First-principles data

## HfZrO4 (P21), N on O's site, an ordered alloy, on the 2a site with 2 Zr + 1 Hf + 1 O neighbours at a mean 2.21 Å
HSE06 results
remark: not checked against measurements
zero-phonon line for electron capture in charge state 0: 3.55 eV
reorganization energy for electron capture by the q = 0 defect: 1.21 eV
avg. phonon energy (e⁻ capture at q = 0): 54 meV
lower bound on the electron–phonon coupling strength (Huang–Rhys S) for electron capture at defect charge 0: 22.2
classical NMP barrier (e⁻ capture, initial charge state 0): 1.13 eV
luminescence peak if a centre of charge 0 captures an electron radiatively: 2.34 eV